Simulation summary

Calculations on Cs$_2$KRbAu$_4$Se$_4$ (space group Imm2, No. 44) with optB88-vdW yield an energy of formation of -0.79 eV per atom.
Calculations on SrCaLa$_2$Au (space group P4/mmm, No. 123) with PBEsol yield an energy of formation of -0.16 eV per atom.
Calculations on vacancy-ordered double perovskite Cs2ZrBr6 (space group Fm-3m) with r2SCAN yield an energy of formation of -2.05 eV per atom. As measured, it has a formation enthalpy of -1665 kJ/mol, or -1.917 eV/atom (298 K).
With BEEF-vdW, we obtain for HfZr$_3$O$_8$ (space group P1, No. 1) an energy of formation of -3.51 eV per atom.
Calculations on Sr$_2$AuO$_2$Br (space group R-3m, No. 166) with SevenNet-l3i5 (machine-learned potential) yield an energy of formation of -2.05 eV per atom.
With MS1, we obtain for MgAgF$_4$ (space group P2$_1$/c, No. 14) an energy of formation of -2.29 eV per atom.
Calculations on W$_4$Rh (space group I4/m, No. 87) with r2SCAN+SOC yield an energy of formation of 0.18 eV per atom.
With OFR2, we obtain for Ni$_2$TaAl$_3$ (space group Cmmm, No. 65) an energy of formation of -0.37 eV per atom.
Calculations on ScIrGa (space group P-6m2, No. 187) with PET-MAD-S 1.6 (machine-learned potential) yield an energy of formation of -0.87 eV per atom.
With OFR2, we obtain for SrPtAs (space group P6$_3$/mmc, No. 194) (remark: doubtful: it includes the strain energy of another functional's geometry) an energy of formation of -1.07 eV per atom.
With HSE06, we obtain for Be$_2$Cd$_2$ZnTe$_5$ (space group R3m, No. 160) an energy of formation of -0.48 eV per atom.
Calculations on Ca2Cu2BiAs (space group P-6m2) with HSE06 yield an energy of formation of -0.73 eV per atom.
With r2SCAN, we obtain for TaSn3S4Se4 (space group P3m1) (remark: doubtful: it includes the strain energy of another functional's geometry) an energy of formation of -0.58 eV per atom.
Calculations on Al4BSb5 (space group R3m) with TM (remark: doubtful: it includes the strain energy of another functional's geometry) yield an energy of formation of 0.16 eV per atom.
Calculations on In$_3$Al$_4$P$_7$ (space group R3m, No. 160) with r2SCAN yield an energy of formation of -0.56 eV per atom.
With TM, we obtain for BaY$_2$S$_3$ (space group P-3m1, No. 164) an energy of formation of -2.19 eV per atom.
Calculations on Si3C (space group R-3m) with LDA yield an energy of formation of 0.30 eV per atom.
Calculations on KRbCdSnCl6 (space group R3) with PET-MAD-S 1.6 (machine-learned potential) yield an energy of formation of -1.67 eV per atom.
With PBEsol, we obtain for Cs$_2$MgH$_4$ (space group I4/mmm, No. 139) an energy of formation of -0.29 eV per atom.
With WC, we obtain for V$_2$Ni$_2$GeSi (space group P4mm, No. 99) (remark: doubtful: it includes the strain energy of another functional's geometry) an energy of formation of -0.43 eV per atom.
Calculations on Ru$_2$Ge (space group P-62m, No. 189) with PET-OMAD-S (machine-learned potential) yield an energy of formation of 0.04 eV per atom.
With r2SCAN, we obtain for IrRhCdGa (space group F-43m, No. 216) an energy of formation of -0.25 eV per atom.
Calculations on CsNaWCl6 (space group P312) with r2SCAN+rVV10 yield an energy of formation of -1.50 eV per atom.
Calculations on ScPd2AgGa2 (space group P-3m1) with r2SCAN+D3(BJ) yield an energy of formation of -0.64 eV per atom.
With rev-vdW-DF2, we obtain for La$_2$YTl$_3$S$_3$TeSe$_2$ (space group P1, No. 1) an energy of formation of -1.49 eV per atom.
Calculations on Sr3CaGe4 (space group Cm) with PBEsol yield an energy of formation of -0.67 eV per atom.
Calculations on ScCu$_5$ (space group P6/mmm, No. 191) with HSE06 yield an energy of formation of -0.11 eV per atom.
With r2SCAN, we obtain for Ge$_7$C (space group Pm, No. 6) an energy of formation of 0.30 eV per atom.
Calculations on ordered HgS0.25Se0.25Te0.5 (space group P-42m) with PBEsol+D3 yield an energy of formation of -0.16 eV per atom.
With MS-PBEl, we obtain for CsKSbF$_6$ (space group P3m1, No. 156) (remark: doubtful: it relaxed to a cell whose proportions differ from the given one's by over 8%) an energy of formation of -2.44 eV per atom.
With r2SCAN, we obtain for Fr$_2$MgTe$_2$ (space group Ibam, No. 72) an energy of formation of -1.24 eV per atom.
With r2SCAN, we obtain for TaWCN (space group Pm, No. 6) an energy of formation of -0.70 eV per atom.